Computed values

When SiBrI on Si-terminated hexagonal MoSi2(10-11) is calculated with rev-vdW-DF2 (remark: this method missed its lab check; the surface itself rearranges; some starts fell apart, so it may be short-lived), the formation energy relative to HBr(g), SiH4(g), HI(g) and H2(g) is -2.78 eV.
We ran DD-r²SCAN on platinum at the gallium position in Ga1 In1 O4 Zn1 in P2/m, monoclinic (with its cations ordered, net spin 1 μB at charge 0 and 0 μB at charge -1) (remark: such values missed their lab check) and found that its Franck–Condon relaxation energy in charge state 0 after a vertical transition from charge state -1 is 1.29 eV, its Huang-Rhys parameter for charge state 0, from the relaxed geometry of charge state -1 is 35, its effective vibrational energy ħΩ of the charge 0 state along the 0/-1 configuration coordinate is 33 meV, its Franck–Condon relaxation energy in charge state -1 after a vertical transition from charge state 0 is 1.26 eV, its Huang-Rhys parameter for charge state -1, from the relaxed geometry of charge state 0 is 47 and its effective vibrational energy ħΩ of the charge -1 state along the 0/-1 configuration coordinate is 23 meV.
We ran r²SCAN+rVV10 + spin-orbit coupling on (SH)_Se in free-standing monolayer InSe (remark: a shallow level, mostly set by the cell's size; depends on the cell's size; one charge is never the lowest in HSE06 (negative U); such values missed their lab check) and found that its (+/0) charge transition level above the VBM is 1.60 eV, its (+/0) charge transition level below the CBM is 0.45 eV and its absolute (+1/0) transition level (vacuum level = 0) is -4.64 eV.
We ran r²SCAN+rVV10 on the band of the umbrella of CH3 bonded to three Ru (one mode per cell) at the reacting site before the step Me* + H* → CH4 (earlier: CH4 dissociates at a bond to H) on bare Ru(0001) (1.0 nm² cell) (remark: such values missed their lab check in r2SCAN+rVV10) and found that its harmonic frequency is 1204 cm^-1 and its harmonic wavenumber with deuterium substituted for hydrogen is 903 cm^-1.
We ran DFT-LDA on wurtzite AlN alloyed with Nd at 25% of the cation sites (stress-free, one quasi-random Al36Nd12N48 cell) (remark: not checked against measurements) and found that its a-axis length is 3.278 Å and its c lattice parameter is 5.184 Å.
We ran DFT-LDA on antipolar Pbca HfO2 co-doped with 3.12% V on the cation sublattice and 1.56% N on the anion sublattice (stress-free, one quasi-random Hf31VO63N cell) (remark: not checked against measurements) and found that its smallest of the three pseudocubic lattice parameters is 4.938 Å, its intermediate pseudocubic lattice constant is 4.993 Å and its long-axis lattice parameter of the pseudocubic cell is 5.169 Å.
When C1 Sc2 in P-3m1, trigonal is calculated with RPBE//rev-vdW-DF2 (remark: not checked against measurements), the E_form is -0.43 eV/atom.
When Ti on Hf's site (2.1 Å into the amorphous HfO2 from the electrode's outer plane; nearest its centre are Ti at 0.0 Å, O at 1.9 Å and O at 2.0 Å) in a stack of a-HfO2/a-SiO2 MIM structure (TiN(001) electrodes, added O dose of 1.7 × 10¹⁴ atoms/cm²) is calculated with PBEsol on r²SCAN geometries (remark: atoms' shifts narrowly missed their lab check; one small model of the interface; includes a wider rearrangement of the stack), the defect-induced N 1s core-level binding-energy shift without final-state effects, for an individual atom 3.5 Å from the defect centre is -0.11 eV, the defect-induced Hf 4f core-level binding-energy shift without final-state effects, for an individual atom 3.6 Å from the defect centre is -0.16 eV and the defect-induced N 1s core-level binding-energy shift without final-state effects, for an individual atom 3.6 Å from the defect centre is -0.03 eV.
We ran r²SCAN on r²SCAN+rVV10 geometries on a surface N atom (bonded to 2 Si, and to Si of the adsorbate; 0.2 Å below the adsorbate-free surface's top heavy atom) beside intact adsorbed SiCl4 on adsorbate-free β-Si3N4(0001) (coverage 0.67 per nm²) (remark: the surface is metastable, as it has a lower form; at best metastable, as a reacted form is lower) and found that its Bader charge on N in the ground state is -2.26 e and its final-state Bader charge of N, including the core-hole charge is -1.71 e.
When silver at the tantalum position in N1 Ta2 in P-31m, trigonal (rich limits set by the pure elements or spontaneous vacancies, ignoring other compounds) is calculated with RPBE on r²SCAN geometries (remark: not checked against measurements), the dissolution energy of Ag from bulk Ag (Ta-rich) is 3.19 eV and the dissolution energy of Ag from bulk Ag (N-rich) is 2.02 eV.
When a threefold-coordinated Si atom with one dangling bond and three N neighbours, near the interface between Si3N4 and the polar faces of GaN (1.0 Å into the amorphous Si3N4 from interface 2, the N face, (000-1), of GaN against Si3N4, total charge 0, reaction: Si-H + H2O → Si-OH + H2) is calculated with DFT (r2SCAN) (remark: one path at one site in one model; only H's modes are counted; not checked against measurements), the zero-point energy contribution to the forward reaction barrier for hydrogen (¹H) is -0.173 eV, the zero-point correction to the forward migration or reaction barrier for ²H is -0.122 eV, the ZPE correction to the reverse activation energy (H) is -0.046 eV, the zero-point correction to the reverse barrier with deuterium is -0.032 eV, the ΔZPE of reaction for H is -0.127 eV and the zero-point energy contribution to ΔE of reaction, with deuterium is -0.090 eV.
When the etch step *WOF2 + *F → WOF3(g) (the W is an adatom, and takes F from the terrace) on W(110) + 3.5 F nm⁻² (terrace) (1.13 nm² cell) is calculated with transition-state theory on r²SCAN+rVV10 (remark: not checked against measurements; a higher saddle may lie on the way; the products lie above the transition state), the base-10 logarithm of the rate constant over the barrier, in s⁻¹, at 25 °C is -1.8, the base-10 logarithm of the rate constant over the barrier, in s⁻¹, at 250 °C is 4.5 and the base-10 logarithm of the rate constant over the barrier, in s⁻¹, at 600 °C is 7.9.
When subsurface interstitial H under the Rh(111) surface (1.8 H atoms/nm², most stable site 2.15 to 4.3 Å deep) is calculated with rev-vdW-DF2, the vibrational wavenumber of H in the frozen host (lowest of its three modes) is 609 cm^-1, the middle of the three vibrational frequencies of H (host atoms fixed) is 614 cm^-1 and the H vibrational frequency (highest of three modes, frozen lattice) is 616 cm^-1.
We ran rev-vdW-DF2 on the reaction Al(CH3CH(CH2)CH3)2(iPr-amd)* → Al(CH3CH(CH2)CH3)(iPr-amd)* + CH3CH(CH2)CH3* on Al/Co-terminated CoAl(110) (iPr-amd: N,N'-diisopropylacetamidinate) (remark: this method puts whole depositions too far uphill) and found that its energy change of the surface reaction, each species adsorbed on its own is -1.05 eV.
We ran r²SCAN with HSE06 band edges on carbon at an interstitial site in zinc-blende GeSi (remark: a lower state may be missing) and found that its (+/0) charge transition level above the VBM is 0.36 eV, its (+/0) charge transition level below the CBM is 0.74 eV, its (0/-) charge transition level above the VBM is 0.89 eV and its (0/-) charge transition level below the CBM is 0.21 eV.
When interstitial H in non-crystalline In-Zn oxide of metal ratio In:Zn = 1:3 (charge -1, as a hydroxyl whose O is bonded to Zn at 1.94 Å, Zn at 2.14 Å, In at 2.45 Å, with the next O 1.99 Å from H) is calculated with DFT (r2SCAN) (remark: a learned potential made the glass; this method's wavenumbers just missed their lab check), the O-H stretching mode frequency (harmonic) is 3508 cm^-1, the R_O-H is 0.977 Å and the net Bader charge of H is 0.59 e.
When SiH2* dissociation to SiH* + H* on Si-terminated RhSi(011), a MnP-type structure indexed with b < a < c is calculated with r²SCAN+rVV10//rev-vdW-DF2 (remark: the same calculation in rev-vdW-DF2 missed its lab check; the saddle has no imaginary mode on a rigid slab), the activation barrier relative to the adsorbed reactant is 0.49 eV.
When 6-atom Bi nucleus on a Mo(110) substrate (lowest form found, unreacted with the surface) is calculated with RPBE (remark: the same calculation in r2SCAN+rVV10 missed its lab check; a larger cell may hold a lower, longer shape), the E_detach (one atom to an isolated adatom) is 0.08 eV.
When the ligand transfer F* + Sn(acac)2 → acac* + SnF(acac), which hands acac to a top Hf atom (originally bonded to 5 F and 3 O) on m-HfO2(-111) fluorinated to 18.3 F per nm² (1.31 nm² cell) is calculated with ωB97M-V//r²SCAN+rVV10 (remark: r2SCAN+rVV10 missed its lab check on barriers; a lower path may exist; the starting site has a lower form; the surface is metastable, as it has a lower form), the overall barrier including desorption (largest rise from any state to a later one) is 1.25 eV.
When gaseous ReO3(OH) (name: hydroxotrioxorhenium) is calculated with PBE0-D3(BJ)//ωB97X-D3(BJ) (remark: not checked against measurements), the VIE is 11.89 eV, the adiabatic ionization potential is 11.50 eV, the vertical electron affinity EA_v is 0.90 eV, the adiabatic electron affinity (EA_a) is 1.58 eV and the first VDE of the corresponding monoanion is 2.52 eV.
We ran hybrid DFT (HSE06) on zinc at the aluminum position in Al7 In1 N8 in Cm, monoclinic (an ordered alloy, on the 4b site with 4 N neighbours at a mean 1.90 Å) (remark: a further charge may be stable; not checked against measurements) and found that its highest stable defect charge state is 0.00 e and its lower end of the stable charge-state range is -1 e.
When the clean α-Al2O3(0001) surface with an adsorbed Cu_4 cluster (lowest flat-lying form) is calculated with r²SCAN+rVV10 (remark: the flat form isn't level), the shortest Cu-Cu distance in the cluster is 2.33 Å, the nearest-neighbour distance to surface O is 2.10 Å, the overall charge state of the cluster from Bader charge analysis is -0.01 e, the total Hirshfeld spin moment of the cluster is 0.0 μB and the metal–support adhesion energy of the whole cluster, with the free cluster held in its adsorbed shape (positive if bound) is 4.52 eV.
When the gas-phase dissociative ionization e⁻ + n-C3F7I → CF3CFCF2I + F⁺ + 2 e⁻ (parent molecule: heptafluoro-1-iodopropane) is calculated with r²SCAN-D4//ωB97X-D3(BJ), the 0 K thermochemical threshold energy is 22.23 eV.
We ran CCSD(T)//ωB97X-D3(BJ) on gaseous SnHI2 (name: hydridodiiodotin) (remark: not checked against measurements; probably a little low, as the bonds to iodine come out too short) and found that its vertical electron affinity EA_v is 2.58 eV and its first VDE of the corresponding monoanion is 3.63 eV.
When the elementary step CH3C* + * → CH3* + C* on Co(0001) is calculated with r²SCAN+rVV10//rev-vdW-DF2 (remark: the same calculation in rev-vdW-DF2 missed its lab check), the activation barrier relative to the adsorbed reactant is 1.93 eV.
We ran LAK on r²SCAN geometries on a Zn atom (bonded to 4 O; 3.15 Å from the defect) at an O vacancy holding one H (charge +1; as H on metal; the missing O was bonded to 1 In, 1 Ga and 2 Zn; nearest metals Zn at 1.6 Å, In at 2.0 Å, Ga at 2.5 Å, Zn at 3.1 Å and Zn at 3.3 Å) in amorphous phase of In-Ga-Zn-O with 1:1:2 cation stoichiometry (remark: such values missed their lab check; a learned potential made the glass; includes a lasting rearrangement of the glass) and found that its ⁶⁷Zn quadrupole coupling constant (C_Q) is -11.8 MHz.
We ran PBE0-D3(BJ) on r²SCAN+rVV10 geometries on the reaction Si-O + HCl → Si-Cl + H-O of one molecule with one Si-O bond in non-crystalline SiO2 with 1 mol of OH per 6 mol of Si (simulation cell Si36O75H6) (at one 1.59 Å bond picked as typical, with the attacked Si bonded to 4 O, and the leaving O to 2 Si at an angle of 172° to the bond) (remark: barely checked against measurements; the glass is a bond-switching model; probably about 0.2 eV too low, to judge by coupled cluster on molecules; the attacked bond doesn't fully break) and found that its transition-state energy relative to the gas-phase molecule and pristine glass is 1.63 eV and its energy barrier relative to the most stable pre-reaction complex at the bond is 1.44 eV.
We ran LAK on r²SCAN geometries on a Ga atom (bonded to 4 O; 3.99 Å from the defect) at an O vacancy holding one H (charge -1; as H on metal; the missing O was bonded to 3 Ga; nearest metals Ga at 1.8 Å, Ga at 2.0 Å, Ga at 2.3 Å, In at 2.8 Å and Ga at 2.9 Å) in amorphous In-Ga-Zn oxide (In:Ga:Zn = 1:4:1) (remark: such values missed their lab check; a learned potential made the glass; metals trap two of the electrons, and in HSE06 such forms are almost never as stable as charge +1; includes a lasting rearrangement of the glass) and found that its C_Q(⁷¹Ga) is -9.2 MHz.
We ran LC-ωPBE-D3(BJ)/SMD//B3LYP-D4 with no outer waters on the reaction [Cd(OH)(H2O)5]⁺ (octahedral, singlet) → [Cd(OH)(H2O)4]⁺ (trigonal bipyramidal, singlet) in water (balanced by liquid water) (remark: not checked against measurements) and found that its change in standard Gibbs free energy at 25 °C is -3.9 kJ mol⁻¹.
When thermal ALD of Al3Sc on Al/Sc-terminated Al3Sc(111) from Sc(MeCp)3, then Al(CH3)2Cl, then H2 (doses: 10 Pa for 2 s then 100 Pa for 10 s then 100 Pa for 10 s, with 5 s purges) is calculated with a mean-field microkinetic model on rev-vdW-DF2 (worse than guessing on published processes) (remark: this model missed its lab check; growth from the precursor alone may be false; the precursor already loosens a ligand as it lands; the model has no sink for the precursor's carbon, so any that stays limits growth; no growth of Al3Sc, with solid C favoured; that may be false, as this functional puts deposition too far uphill), the net GPC (Al, 200 °C) is 0.00 atoms/nm² and the net GPC (Sc, 200 °C) is 0.00 atoms/nm².
When the gas-phase reaction Ru(chd)(CO)2 + B(OH)(OSiH3)2 → RuH(OB(OSiH3)2)(chd)(CO)2 (second reactant: a molecular model of boron's hydroxyl; surface modeled: silica; chd: 1,3-cyclohexadiene) is calculated with transition-state theory with Eckart tunneling on PBE0-D3(BJ)//ωB97X-D3(BJ) (remark: not checked against measurements), the base-10 logarithm of the limiting high-pressure rate constant k∞ in cm³ molecule⁻¹ s⁻¹ at 100 °C is -27.1, the base-10 logarithm of the limiting high-pressure rate constant k∞ in cm³ molecule⁻¹ s⁻¹ at 200 °C is -24.9, the base-10 logarithm of the limiting high-pressure rate constant k∞ in cm³ molecule⁻¹ s⁻¹ at 300 °C is -23.4 and the base-10 logarithm of the limiting high-pressure rate constant k∞ in cm³ molecule⁻¹ s⁻¹ at 400 °C is -22.3.
We ran LAK on r²SCAN geometries on an O atom (bonded to 3 In; to 4 In without the defect; 2.59 Å from the defect) at interstitial H (charge -1; as a hydroxyl; nearest metals Zn at 2.5 Å, In at 2.6 Å, In at 2.7 Å, In at 3.4 Å and In at 3.6 Å) in amorphous phase of In-Ga-Zn-O with 10:1:1 cation stoichiometry (remark: such values missed their lab check; a learned potential made the glass; it may ionize in a larger cell; metals trap two of the electrons, and in HSE06 such forms are almost never as stable as charge +1; includes a lasting rearrangement of the glass) and found that its NQCC C_Q for ¹⁷O is 3.58 MHz.